{"formula": "hexagonal zirconium", "sg": "P63/mmc", "case": "fully relaxed (0001)[1-100] shear deformation", "xc": "r2SCAN", "minimum acoustic wave modulus ρv_min² (15.8% shear strain) [GPa]": 7.9}
{"formula": "tetragonal niobium trialuminide", "sg": "I4/mmm", "case": "D0₂₂, uniaxial tension along [101], other stresses relaxed", "xc": "r2SCAN", "stiffness of the softest long-wavelength acoustic mode at a tensile strain of 15% [GPa]": 17.4}
{"formula": "cubic zirconium nitride", "sg": "Fm-3m", "case": "[111] tensile deformation with full transverse and shear relaxation", "xc": "r2SCAN", "stiffness of the softest long-wavelength acoustic mode at a tensile strain of 15% [GPa]": 61.8, "stiffness of the softest long-wavelength acoustic mode at a tensile strain of 17.5% [GPa]": 37.8}
{"formula": "SrF2", "sg": "Fm-3m", "case": "fluorite-type structure, in tension along [100], other stresses relaxed", "xc": "r2SCAN", "stiffness of the softest long-wavelength acoustic mode at a tensile strain of 10% [GPa]": 22.4, "stiffness of the softest long-wavelength acoustic mode at a tensile strain of 15% [GPa]": 14.1}